{"formula": "orthorhombic CeCs2Br5", "sg": "Pnma, #62", "xc": "r2SCAN+U", "calculated least direct gap [eV]": 2.02}